First-principles data

At the r2SCAN level, the (1 1 0) Hf₄CdZn surface in Cmmm, no. 65 shows a surface energy of 1.95 J/m2.
According to r2SCAN, the (1 0 1) Cu₂Ga₂SeS₃ surface in C2, no. 5 has a surface energy of 0.56 J/m2.
Experimentally, ZrO2 (monoclinic, P21/c) has a mean surface energy of 2.9 J/m² (surface enthalpy, hydrated surface, averaged over facets, calorimetry on nanoparticles). At the r2SCAN+rVV10 level, the (0 1 1) orthorhombic-I ZrO₂ surface in Pbca, no. 61 shows a surface energy of 1.80 J/m2.
At the r2SCAN level, the (101̄2) YNbN₂ surface in P6₃/mmc, no. 194 shows a surface energy of 1.93 J/m2.
At the r2SCAN+rVV10 level, the (1 0 0) PbZrO₄ surface in P2/c, no. 13 shows a surface energy of 1.62 J/m2.
According to r2SCAN, the (0 1 0) LiLa₄AlO₈ surface in Cmmm, no. 65 has a surface energy of 1.04 J/m2.
According to r2SCAN, the (2 0 1) CaCe₂ThN₄ surface in Cmmm, no. 65 has a surface energy of 0.81 J/m2.
According to r2SCAN, the (1 1 0) MnPdO₄ surface in Cmmm, no. 65 has a surface energy of 1.51 J/m2.
According to r2SCAN, the (202̄1) YMgAg surface in P6̄2m, no. 189 has a surface energy of 1.08 J/m2.
At the r2SCAN+U level, the (010) surface of BeGeN2 in Pna21 shows a surface energy of 2.13 J/m2.
At the r2SCAN level, the (213̄2) YbHg₂ surface in P6/mmm, no. 191 shows a surface energy of 0.79 J/m2.
According to r2SCAN+U, the (3 0 2) CaFe2O4-type CaCo₂O₄ surface (ISPIN = 1) has a surface energy of 2.23 J/m2.
At the r2SCAN level, the (11-1) surface of Li5NbO5 in P-1 shows a surface energy of 0.61 J/m2.
According to r2SCAN, the (101̄1) Ti₂GaC MAX phase surface in P6₃/mmc, no. 194 has a surface energy of 2.22 J/m2.
According to r2SCAN, the (4 0 1̄) Lu₂ZrO₅ surface in C2/m, no. 12 has a surface energy of 0.82 J/m2.
According to PBEsol, the (121) surface of SrCeO3 in Pnma has a surface energy of 0.87 J/m2.